Simulation summary

r²SCAN+U predicts that V4O5F7 [P1] has an average Bader charge of V of 2.31 e, an average Bader charge of O of -0.86 e and an average Bader charge of F of -0.70 e.
r²SCAN+rVV10 predicts that Tl2BiAsTe4 [P2/m] has an effective hole mass 16° away from the [101] direction of 0.18 mₑ and a mh* perpendicular to that direction of 0.17 mₑ.
r²SCAN+rVV10 predicts that Fr5CuO2Se [P4/mmm] has a mean atomic volume of 37.5 Å3/atom.
DFT (r2SCAN) gives LaMg2P2 [P-3m1] a bare intraband plasma frequency ħω_p of 3.49 eV, a minimum unscreened plasma energy over polarizations of 0.75 eV, a position of the lowest plasmon resonance of 14.34 eV, an interband absorption onset energy of 0.50 eV, a total solar absorptance of an opaque surface of 64 % and a light transmittance τv of a 10 nm layer of 68 %.
DFT (r2SCAN) gives La5AgSn2 [I4/mmm] an avg. Bader vol. (La) of 27.5 Å^3, an avg. Bader vol. (Ag) of 29.6 Å^3 and an avg. Bader vol. (Sn) of 38.8 Å^3.
r²SCAN+rVV10 predicts that C7H13N13O5 [P-1] has an E_form of -0.17 eV per atom.
r²SCAN+rVV10 gives Cs3La2NpTe6 [C2/m] a number of electrons in occupied 5f states per Np atom of 4.2, a mean energy of the filled neptunium 5f states measured from the valence band edge of -0.45 eV, a number of electrons in occupied 5s states per Te atom of 1.7, a mean energy of the filled tellurium 5s states measured from the valence band edge of -10.36 eV, a number of electrons in occupied 5p states per Te atom of 4.8 and a mean energy of the filled tellurium 5p states measured from the valence band edge of -1.83 eV.
r²SCAN+U gives Li3Mn4PaO12 [Im-3] an electric field gradient Vzz at Li of 0.35 ×10²¹ V/m², an asymmetry parameter of the electric field gradient at Li of 0.20, a Li quadrupolar coupling constant CQ (absolute value) of 0.334 MHz, a highest ν_NQR(Li) of 0.168 MHz, an electric field gradient Vzz at Mn of -1.99 ×10²¹ V/m² and an asymmetry parameter of the electric field gradient at Mn of 0.00.
r²SCAN+rVV10 predicts that Cs3Rb2KI6 [C2/m] has a K–I nearest-neighbor distance of 3.56 Å, a Rb–I nearest-neighbor distance of 3.64 Å and a Cs–I nearest-neighbor distance of 3.79 Å.
DFT (r2SCAN) predicts that La2PdAu [Amm2] has a La 5d PDOS at EF (states/eV/La atom) of 1.24, a La 4f PDOS at EF (states/eV/La atom) of 0.13, a Pd 4d PDOS at EF (states/eV/Pd atom) of 0.11 and an Au 5d PDOS at EF (states/eV/Au atom) of 0.064.
r²SCAN+rVV10 gives C20H22N2O10S2Zn [C2/m] a number of electrons in occupied 2p states per C atom of 2.8, a mean energy of the filled carbon 2p states measured from the valence band edge of -4.78 eV, a number of electrons in occupied 2p states per O atom of 5.0, a mean energy of the filled oxygen 2p states measured from the valence band edge of -3.63 eV, a number of electrons in occupied 3p states per S atom of 1.5 and a mean energy of the filled sulfur 3p states measured from the valence band edge of -6.86 eV.
DFT (r2SCAN) predicts that CrMn2NiN [P-4m2] has a maximum local spin magnetic moment μ_spin within a sphere of 3.04 μB.
r²SCAN shifted to the HSE06 gap gives LiHfIrSi [F-43m] a static refractive index n(0) of 3.67, an electronic dielectric constant of 13.5, a RI at 589 nm of 4.12, a threshold energy for direct absorption of 1 per micrometer of 3.04 eV, a computed excess of the optical onset over the energy gap of 0.58 eV and a threshold energy for direct absorption of 10 per micrometer of 3.08 eV.
DFT (r2SCAN) gives MnCo3Ga4 [P4/mmm] (remark: metallic, and in good metals electrons carry most of the heat) a PBEsol Wiedemann-Franz electronic thermal conductivity κel at 300 K of 67 W m⁻¹ K⁻¹, a K/μ of 2.04, a longitudinal wave velocity of 5.28 km s⁻¹, a transverse speed of sound of 2.87 km s⁻¹, a Debye velocity of 3.21 km s⁻¹, a Debye temperature (ΘD) of 415 K and a minimum lattice thermal conductivity of 1.2 W m⁻¹ K⁻¹.
DFT (r2SCAN) gives MnAg3Au4 [I4/mmm] a magnetic moment on the manganese atom of 4.33 μB.
DFT (r2SCAN) predicts that K3Sc2PaS6 [C2/m] has a mean atomic volume of 24.3 Å3/atom.